- InB2NSb2 [Cm]: MS-PBEl calculated energy gap 0.00 eV